DFT results

rhombohedral GdScTe2 (No. 166), -1.6% uniaxial strain along [1-100] / PBEsol / volume 26.6 Å³ per atom